DFT results

rhombohedral Zr$_6$NO (R$\bar{3}$, rhombohedral), substitutional sulfur impurity at the nitrogen site, 1-in-4 replacement | mBEEF (remark: doubtful: it includes the strain energy of another functional's geometry) | substitution energy 1.01 eV
monoclinic LiScI$_4$ (C2/m, monoclinic) | sX-LDA | computed band gap 2.31 eV
rhombohedral SrMg$_4$AgZn$_2$ (R$\bar{3}$m, rhombohedral) | r2SCAN meta-GGA | density of states within about 0.4 eV of the Fermi level 0.397 states/eV per atom
monoclinic Tl$_2$Cu$_2$ZrS$_4$ (C2/m, monoclinic), neutral vacant sulfur site (3-fold site), relative to the pure elements, supercell of 27 atoms | PET-OMat-S (machine-learned potential) | formation energy 2.93 eV